According to HSE06, Ni<sub>2</sub>AuAl (space group P4/mmm) has a density of states within about 0.2 eV of the Fermi level of 0.145 states/eV per atom, a shear modulus (Hill average) of 88.03 GPa, a Young's modulus (Hill average) of 227.6 GPa, an elastic constant C11 of 272.0 GPa, an elastic constant C12 of 121.4 GPa and an elastic constant C13 of 151.7 GPa.

According to rVV10, CrFe<sub>4</sub>Pd (space group F-43m) (remark: doubtful) has a density of states within about 0.2 eV of the Fermi level of 0.783 states/eV per atom, a spin polarisation near the Fermi level of -10.30 % and a largest spin moment on one atom of 2.580 μB.